Computed values

Q: What does RPBE give for Au_4 cluster on the clean TiN(100) surface (unreacted with the surface) (remark: the same calculation in r2SCAN+rVV10 missed its lab check; a larger cell may hold a lower, longer shape)?
A: The energy of the heaped or upright form less the flat-lying form is 1.27 eV.